DFT results

[r²SCAN with spin-orbit coupling] AgAu6Sc7O14 (R-3): energy gap from the r2SCAN meta-GGA with spin-orbit interaction = 2.14 eV
[r²SCAN with spin-orbit coupling] Pb2Ac2O7 (Fd-3m, no. 227): energy gap from the r2SCAN meta-GGA with spin-orbit interaction = 1.14 eV
[r²SCAN with spin-orbit coupling] Ra3SiO5 (I4/mcm, no. 140): energy gap from the r2SCAN meta-GGA with spin-orbit interaction = 3.75 eV